## Sn2MnLa6S14 (P3, No. 143)
DFT-r2SCAN results
mean atoms-in-molecules (AIM) basin volume for La: 20.9 Å³
mean atoms-in-molecules (AIM) basin volume for Mn: 11.7 Å³
mean atoms-in-molecules (AIM) basin volume for Sn: 16.7 Å³
mean atoms-in-molecules (AIM) basin volume for S: 28.0 Å³

## SrRb3Cs3I8 (R-3m, No. 166)
r2SCAN+rVV10 results
absolute value of eQV_zz/h at the rubidium nucleus: 4.50 MHz
highest zero-field quadrupole resonance frequency of the Rb nuclei: 2.35 MHz
principal EFG component Vzz at the Sr site: 0.29 ×10²¹ V/m²
EFG asymmetry (Sr): 0.00
absolute value of eQV_zz/h at the strontium nucleus: 2.17 MHz
highest zero-field quadrupole resonance frequency of the Sr nuclei: 0.361 MHz

## SnMnAgTe3 (P2_1/m, No. 11)
r2SCAN+rVV10 results
N(EF): 0.25 per eV per atom

## Mn4GeAs3 (Pmm2)
DFT-r2SCAN results
maximum ρλ over the transport axes: 16.1 ×10⁻¹⁶ Ω m²
spin polarization of the current: 45 %

## SrBaSi2 (Amm2, No. 38)
DFT-r2SCAN results
real part of the dielectric function at 633 nm: 11
Im(ε) at 633 nm: 12

## C10H14 (P2_1/c, No. 14)
r2SCAN+rVV10 results
minimum carbon–hydrogen bond distance d_min: 1.09 Å
shortest C–C distance: 1.39 Å

## Pt2V3Nb3 (R32, No. 155)
DFT-r2SCAN results
maximum ρλ over the transport axes: 18.8 ×10⁻¹⁶ Ω m²
spin polarization of the current: -3 %

## Ti3TaMo8 (Immm)
DFT-r2SCAN results
Ti 3d partial density of states at the Fermi level per eV per Ti atom: 0.74
Ta 5d partial density of states at the Fermi level per eV per Ta atom: 0.50
Mo 4d partial density of states at the Fermi level per eV per Mo atom: 0.43

## Cu4Sc2YGe4 (Immm, No. 71)
DFT-r2SCAN results
imaginary dielectric function ε2 (interband only) at 0.5 eV: 43
imaginary dielectric function ε2 (interband only) at 0.75 eV: 19
imaginary dielectric function ε2 (interband only) at 1 eV: 16
imaginary dielectric function ε2 (interband only) at 1.25 eV: 17
imaginary dielectric function ε2 (interband only) at 1.5 eV: 17
imaginary dielectric function ε2 (interband only) at 2 eV: 21

## AuSb2H4F16 (P-1)
r2SCAN+rVV10 results
elastic constant C11: 30.6 GPa
elastic constant C12: 17.5 GPa
elastic constant C13: 18.0 GPa
elastic constant C22: 26.3 GPa
elastic constant C23: 8.6 GPa
elastic constant C33: 50.0 GPa

## Rb6Br5F (C2/m, No. 12)
r2SCAN+rVV10 results
minimum rubidium–fluorine bond distance d_min: 3.01 Å
minimum rubidium–bromine bond distance d_min: 3.32 Å

## Sn8CuY4 (Pmm2, No. 25)
DFT-r2SCAN results
electron occupation of the 5p subshell per tin atom: 2.8
centroid of the occupied Sn 5p PDOS (EF = 0): -2.75 eV